Calculations on a surface Cu atom (bonded to 2 O, and to Cl of the adsorbate; 0.5 Å below the adsorbate-free surface's top heavy atom) beside reacted Si2Cl6 (split into Cl4Si2 (on Cu and O) and 2 × Cl (on Cu)) on pristine Cu2O(111) (surface coverage 0.81 nm⁻²) with HSE06 ΔSCF on r2SCAN+rVV10 geometries (remark: its lab check passed, but had no case like this; another termination may be more stable; the surface is metastable, as it has a lower form; other products may be lower; less sure, as electrons probably drifted into a level that the hole pulls down; less sure for a transition metal in a compound) yield a core-level Cu 2p3/2 binding-energy shift (relative to the substrate's own line) of -0.58 eV.